compound	method	remark	result	measured
I-42d AgInSe2(101) on C2/m CuNbO3(110)	r2SCAN+rVV10	-	W_sep 0.54 J m-2; minimum distance across the interface d_min 2.15 Å; interface dipole Δ -0.24 eV	-
indium(101) on silicon carbide (110) (zinc blende structure)	r2SCAN+rVV10	this method failed its lab check	W_sep 1.77 J m-2; Wad (capped at 2γ_metal) 1.03 J m-2; wetting angle θ 0 degrees	In on SiC: work of adhesion = 0.175 J/m² (1073 K, liquid metal)
cubic zinc sulfide (110)/cubic SiGe(110)	r2SCAN+rVV10	-	W_sep 1.87 J m-2; closest atomic contact across the interface 2.25 Å; interface dipole Δ -0.39 eV	-
bcc molybdenum(110)/cubic Sr₃SnO(110)	r2SCAN+rVV10	-	W_sep 1.33 J m-2; minimum distance across the interface d_min 2.83 Å; Φ(Mo) − Φ(Sr₃SnO) 2.89 eV	-
Fm-3m ScSe(100) on P42/nmc ZrO2(001)	r2SCAN+rVV10	this method failed a lab check: work of separation	W_sep 1.27 J m-2	-
chalcopyrite silver indium telluride (001)/monoclinic yttrium orthosilicate (101̄)	r2SCAN+rVV10	-	W_sep 0.63 J m-2; minimum distance across the interface d_min 2.06 Å; interface dipole Δ 0.33 eV	-
tetragonal Ti₅Se₄(100)/cubic Laves phase HfMo₂(111)	r2SCAN+rVV10	-	W_sep 2.35 J m-2; minimum distance across the interface d_min 2.46 Å; Φ(Ti₅Se₄) − Φ(HfMo₂) -0.17 eV	-
tetragonal Hf₂Ge(101)/cubic gallium phosphide (110)	r2SCAN+rVV10	this method failed a lab check: work of separation	W_sep 1.94 J m-2	-
P63/mmc MnAs(10-10) on I4/mmm WSi2(110)	r2SCAN+rVV10	-	W_sep 2.06 J m-2; minimum distance across the interface d_min 2.41 Å; Φ(MnAs) − Φ(WSi₂) 0.55 eV	-
P63/mmc InGaO3(0001) on Fm-3m Li2O(111)	r2SCAN+rVV10	-	W_sep 0.57 J m-2; minimum distance across the interface d_min 1.95 Å; interface dipole Δ 2.01 eV	-
monoclinic arsenic telluride (001)/orthorhombic Ag₂BaSnSe₄(010)	r2SCAN+rVV10	-	W_sep 0.24 J m-2; minimum distance across the interface d_min 3.17 Å; interface dipole Δ -0.01 eV	-
orthorhombic potassium triselenide (110)/rhombohedral RbHoSe₂(0001)	r2SCAN+rVV10	-	W_sep 0.54 J m-2; minimum distance across the interface d_min 3.12 Å; interface dipole Δ 2.04 eV	-
monoclinic zirconium triselenide (001)/orthorhombic Y₃TaO₇(100)	r2SCAN+rVV10	-	W_sep 0.37 J m-2; minimum distance across the interface d_min 3.02 Å; interface dipole Δ -0.05 eV	-
tetragonal tin(100)/perovskite yttrium scandate (001)	r2SCAN+rVV10	this method failed a lab check: work of separation	W_sep 0.90 J m-2	-
Ni(111) on S-ended Ti2SC(0001) (211 MAX structure)	r2SCAN+rVV10	-	W_sep 2.43 J m-2; Wad (capped at 2γ_metal) 2.43 J m-2; wetting angle θ 91 degrees; separation between the metal and substrate slabs 1.89 Å	-
rhenium(0001) on cobalt monosilicide (110) (FeSi type)	r2SCAN+rVV10	-	W_sep 4.35 J m-2; Wad (capped at 2γ_metal) 4.35 J m-2; wetting angle θ 69 degrees; separation between the metal and substrate slabs 1.69 Å	-
enargite Cu₃AsS₄(110)/cubic scandium nitride (100)	r2SCAN+rVV10	-	W_sep 0.58 J m-2; minimum distance across the interface d_min 1.93 Å; interface dipole Δ 0.84 eV	-
β-BaCu₄S₃(010)/rhombohedral RbTmO₂(101̄4)	r2SCAN+rVV10	-	W_sep 0.75 J m-2; minimum distance across the interface d_min 2.47 Å; interface dipole Δ 0.24 eV	-
tungsten(110) on lanthanum oxide (0001) (A-type sesquioxide type)	r2SCAN+rVV10	this method failed a lab check: a work of adhesion's change between two substrates	W_sep 1.65 J m-2; Wad (capped at 2γ_metal) 1.65 J m-2; wetting angle θ 125 degrees	-
antifluorite sodium oxide (110)/monoclinic strontium pyroborate (001)	r2SCAN+rVV10	-	W_sep 1.57 J m-2; minimum distance across the interface d_min 2.23 Å; interface dipole Δ -0.17 eV	-
rhenium(0001) on calcium molybdate (001) (scheelite type)	r2SCAN+rVV10	the interface didn't stay intact; this method failed a lab check: a work of adhesion's change between two substrates	W_sep 1.40 J m-2; Wad (capped at 2γ_metal) 1.40 J m-2; wetting angle θ 124 degrees	-
tetragonal Nb₃Si(100)/body-centered tetragonal indium(001)	r2SCAN+rVV10	-	W_sep 2.57 J m-2; minimum distance across the interface d_min 2.69 Å; Φ(Nb₃Si) − Φ(In) -0.56 eV	-
orthorhombic nickel germanide (011)/tetragonal bismuth oxyselenide (112)	r2SCAN+rVV10	this method failed a lab check: work of separation	W_sep 1.33 J m-2	-
I4/mmm Ca4As2O(001) on F-43m GaP(110)	r2SCAN+rVV10	-	W_sep 0.66 J m-2; minimum distance across the interface d_min 2.31 Å; interface dipole Δ -1.58 eV	-